Calculated properties

B3LYP-D4/C-PCM predicts that the second transition state in the aqueous cleavage of the Si-O bond of Si(OSiH3)2(CH3)-OSiH3 (a cluster model of a low-k organosilicate) by HF with H3O⁺ (3 further explicit waters, etchant at 1 mol/L, its parts already together, associative path; at this point: H transfer) has a distance between the central Si and the leaving O of 1.853 Å and an imaginary frequency magnitude of 459 cm⁻¹.
harmonic transition-state theory on r2SCAN+rVV10//rev-vdW-DF2 predicts that the decomposition step of surface-bound cyclic CCHCHCHCH to cyclic CCCHCHCH plus adsorbed H on Ir(100) (remark: the same calculation in rev-vdW-DF2 missed its lab check on barriers) has a log10 of the rate constant of the forward reaction in s⁻¹ at 200 °C of 8.9, a log10 of the rate constant of the forward reaction in s⁻¹ at 300 °C of 9.7, a log10 of the rate constant of the forward reaction in s⁻¹ at 400 °C of 10.2 and a 300 °C reverse rate constant per site at unit coverages, log10(k/s⁻¹) of 7.1.
r2SCAN+rVV10 on rev-vdW-DF2 geometries gives an ordered monolayer of the carboxylic acid C12H25NO2 (R-COOH → RCOO* + ½ H2, R = 11-aminoundecyl) on clean Au(111) (2-molecule cell, 5.49 molecules/nm²) (remark: this kind of calculation missed its lab check; such changes were mostly too negative; without the herringbone reconstruction) a work function shift relative to the uncoated surface of -1.37 eV.
r2SCAN+rVV10 gives a substrate-free Hf0.5Zr0.5O2 film 6 cation layers thick, cut parallel to the (001) plane of the tetragonal P42/nmc crystal (indexed using lattice parameters 3.6, 3.6 and 5.2 Å, alternating planes of hafnium and zirconium, uptake of 4 H2O per 26 Å² cell on each face) (remark: not checked against measurements; it may have no barrier to the lower form; some molecules are loosely bound and turn easily; sensitive to the arrangement of H; only metastable; the k-mesh can miss a band edge) an IE (higher-E_vac face) of 7.49 eV, an ionization potential (IP) at the face with the lower vacuum level of 7.40 eV, a depth of the conduction band minimum below the higher of the two surface vacuum levels of 2.73 eV and a lower-vacuum-level-side electron affinity of 2.64 eV.
HSE06 on r2SCAN geometries predicts that an In atom (bonded to 6 O; 3.75 Å from the defect) at an O vacancy (charge +2; the missing O was bonded to 3 In; nearest metals In at 2.3 Å, In at 2.7 Å, In at 2.8 Å, Zn at 2.9 Å and Zn at 3.0 Å) in amorphous ternary oxide containing indium and zinc in a mole ratio of 2 to 1 (remark: such values missed their lab check, which had only other elements; a learned potential made the glass; includes a lasting rearrangement of the glass) has an indium-115 quadrupolar coupling C_Q of 166 MHz.
HSE predicts that Ca on Al's site next to Ti on Al's site in wurtzite AlN (space group P63mc) (charge -1, spin 1/2, about Cs symmetry, nucleus: Al with 4 N at 1.86 to 1.90 Å, 3.15 Å from the atom with the most spin, mean of 2 alike) (remark: the isotropic part lacks core polarization) has a smallest-magnitude principal component of A(²⁷Al) of 12.2 MHz, a ²⁷Al principal hyperfine constant Aii (middle in magnitude) of 13.0 MHz and a largest-magnitude principal value of the ²⁷Al hyperfine tensor of 15.7 MHz.
ωB97X-D3(BJ) gives the gas-phase protolysis Ta(NH2)2Br3 + NH3 → Ta(NH2)3Br2 + HBr a ΔS‡(298 K, 1 bar) relative to separated reactants on the singlet surface of -152.3 J/(mol K) and a zero-point energy correction to the activation enthalpy from separated reactants (singlet pathway) of -5.6 kJ/mol.
ωB97M(2) with measured sublimation enthalpies gives the reaction Ni(acac)2(g) + 3 O2(g) → Ni(s) + 10 CO(g) + 7 H2(g) (acac: acetylacetonate) (remark: the same calculation in ωB97M-V missed its lab check) an enthalpy change of the reaction at 298 K of -2.98 eV.
LAK on r2SCAN geometries predicts that an O atom (bonded to 2 Ga and 1 Zn; 3.18 Å from the defect) at interstitial H (charge -1; as H on metal; nearest metals Zn at 1.6 Å, Zn at 1.8 Å, Zn at 3.1 Å, Zn at 3.2 Å and Ga at 3.3 Å) in amorphous Ga-Zn oxide (Ga:Zn = 1:5) (remark: such values missed their lab check; a learned potential made the glass; usually not the lowest form at this charge; the sign means little, as η is near 1) has a ¹⁷O quadrupole coupling constant (C_Q) of -4.28 MHz.
r2SCAN molecular dynamics gives the recoil ejection of MoH from the surface of initially clean Mo(110) with 7.2 H atoms added per nm² (MoH kicked as a unit along the outward surface normal, shared ligands included, bound by 10 Mo-Mo, 1 Mo-H and 2 H-Mo bonds, Mo 1.11 Å below the topmost atom, 0.84 nm² supercell, T = 0 K) (remark: this method missed its lab check on differences between elements' cohesive energies; it passes close to another atom) a threshold recoil energy (at which the Mo leaves as Mo) of 7.88 eV.
r2SCAN+rVV10 gives the reaction OH* + tBuOH → OtBu* + H2O (surface group's replacement) on hydroxylated bixbyite In2O3(111) with 3.4×10¹⁴ cm⁻² bridging OH groups (1.78 nm² surface cell) a QTAIM (Bader) charge of the reacting H atom at the transition state of 0.64 e.
HSE06 ΔSCF on r2SCAN geometries gives an O atom (neighbours Ga at 1.75 Å (which has 3 O), Ga at 1.81 Å (4 O); 2.66 Å from the defect) at an O vacancy (charge +2; the missing O was bonded to 3 Ga; nearest metals Ga at 2.4 Å, Ga at 2.5 Å, Ga at 2.7 Å, Ga at 3.1 Å and Ga at 3.7 Å) in Ga2O3 in the amorphous state (remark: not checked against measurements; a learned potential made the glass; includes a lasting rearrangement of the glass; without the cell's charged background, about 0.2 eV higher per unit of positive charge) an O 1s core-level binding energy shift relative to the O average in the defect-free film of -0.63 eV.
r2SCAN+rVV10 predicts that vacancy-compensated Ag-doped Hf0.5Zr0.5O2 (monoclinic, P21/c) with 6.25% Ag on cation sites and 4.69% vacancies on O sites (unstressed, disorder represented by a single Hf15Zr15Ag2O61 quasirandom cell) has an ECN of O of 3.3 and a mean bond distance of O to its bonded neighbours of 2.127 Å.
r2SCAN+rVV10 on rev-vdW-DF2 geometries gives an ordered monolayer of the thiol C18H38S (R-SH → RS* + ½ H2, R = octadecyl) on bare θ-TaN(0001), ending in Ta (4.48 molecules per nm², 1 per cell) (remark: not checked against measurements; the uncoated surface has a lower, rebuilt form) a SAM formation energy per molecule vs the unfunctionalized surface and gas-phase precursor (negative if exothermic) of -4.71 eV.
RPBE//r2SCAN+rVV10 predicts that the reaction O-H* + WCl5 → O-WCl4* + HCl (first ligand exchange) on hydroxylated m-HfO2(-111) with 2.3 terminal and 2.3 bridging OH groups per nm² (1.31 nm² surface cell) (remark: r2SCAN+rVV10 missed its lab check on barriers; a higher saddle may lie on the way) has a ΔE‡ measured from the infinitely separated reactants of 0.27 eV and a barrier for the back reaction of the adsorbed products of 1.01 eV.
transition-state theory on r2SCAN+rVV10 gives the reaction GeCl2(g) + Cl* → GeCl3* (insertion in a surface bond) at a surface Sn atom next to Ge on Cl-covered Ge(001)-2×1 (2.56 nm² cell) (remark: not checked against measurements) a lg(r/s⁻¹) per free surface site, gas → TS, 1 Torr, 300 °C of 1.4, a lg(r/s⁻¹) per free surface site, gas → TS, 1 Torr, 400 °C of 1.3, a lg(r/s⁻¹) per free surface site, gas → TS, 1 Torr, 500 °C of 1.3, a log10 of the surface reaction rate constant in s⁻¹, starting from the adsorbed state, at 300 °C of 9.8, a log10 of the surface reaction rate constant in s⁻¹, starting from the adsorbed state, at 400 °C of 10.2 and a log10 of the surface reaction rate constant in s⁻¹, starting from the adsorbed state, at 500 °C of 10.5.
r²SCAN predicts that interstitial O at the Σ5 (210)[001] symmetric tilt grain boundary in fcc Cu (one O atom per 0.14 nm² of boundary, pulled along its normal at 0 K with the lateral lattice held, 30-site bicrystal 3.6 Å across at its narrowest with boundaries 12 Å apart) (remark: not checked against measurements; less sure, as a step didn't converge; the boundary with O gave way in part first, so it may depend much on the loading steps) has a relative change in ideal tensile strength σ_max from the clean-boundary value of -21.3 %.
harmonic transition-state theory on optB88-vdW//rev-vdW-DF2 gives the reaction ZrCpCl2* + AlH3Cl* → ZrHCpCl2* + AlH2Cl* on Al-terminated D023-ZrAl3(110) (remark: the same calculation in rev-vdW-DF2 missed its lab check on barriers) a log10 k_fwd (s⁻¹ per site, unit coverages) at 200 °C of 2.7, a log10 k_fwd (s⁻¹ per site, unit coverages) at 300 °C of 4.6, a log10 k_fwd (s⁻¹ per site, unit coverages) at 400 °C of 5.9 and a 300 °C reverse rate constant per site at unit coverages, log10(k/s⁻¹) of 0.3.
harmonic transition-state theory on rev-vdW-DF2 predicts that Al(Me-amd)I2* → Al(Me-amd)I* + I* on the Al/Ir-terminated IrAl(110) surface (Me-amd: N,N'-dimethylacetamidinate) (remark: this method missed its lab check on barriers; the barrier may be too low, as DFT didn't follow the whole path) has a 300 °C reverse rate constant per site at unit coverages, log10(k/s⁻¹) of 3.7 and a log10 of the reactive sticking coefficient at 300 °C of 0.0.
r2SCAN+rVV10 gives polar orthorhombic (Pca21) Hf0.5Zr0.5O2 with Ca on 6.25% of the cation sites and Ta on 12.5% of the cation sites (stress-free, one quasi-random Hf13Zr13Ta4Ca2O64 cell, uniform polarization reversal through the tetragonal structure) (remark: this method missed its lab check; the tetragonal structure is distorted; real films switch at far lower fields) an Ec (intrinsic, max. path slope, forward) of 12.9 MV/cm and an intrinsic coercive field from the maximum slope of the switching path, backward of 11.5 MV/cm.
optB86b-vdW on r2SCAN geometries gives Sb migration by the interstitial mechanism in NbC (space group Fm-3m) (remark: not checked against measurements) a ΔE (true interstitial − most stable form, on a host atom's site) of 3.22 eV.
binary-encounter-Bethe (BEB) theory on G0W0 levels//ωB97X-D3(BJ) predicts that gaseous B(SH) (name: (sulfanyl)boron) (remark: not checked against measurements) has a total electron ionization cross section at 70 eV of 6.20 Å², a total electron ionization cross section at 100 eV of 5.78 Å², a total electron ionization cross section at 200 eV of 4.30 Å², a total electron ionization cross section at 500 eV of 2.40 Å² and a total electron ionization cross section at 1000 eV of 1.43 Å².
r2SCAN+rVV10 gives the polar Pca2₁ phase of HfO2 with 6.25 cat.% Y and 6.25 cat.% Nb ((001) thin film, in-plane biaxial strain +2%, one Hf28Y2Nb2O64 quasirandom supercell, homogeneous ferroelectric switching along the polar/spacer layer-exchange path) (remark: not checked against measurements) a total energy change on polarization reversal with the dopant configuration frozen of -1.6 meV per formula unit and a half the switched polarization along c of 45.7 μC/cm².
r2SCAN on HSE06 geometries predicts that a Mo_{i} center in 4H-SiC (space group P63mc) (4H polytype, charge +3, spin 3/2, about C3v symmetry, nucleus: Si with 4 C at 1.84 to 1.99 Å and 1 Mo at 2.55 Å, 2.55 Å from the atom with the most spin, mean of 3 alike) (remark: the ground state is unsure; the isotropic part lacks core polarization) has a ²⁹Si Fermi contact term of 5.03 MHz and an anisotropic HF interaction constant b for ²⁹Si (defined by A∥ = a + 2b) of 0.09 MHz.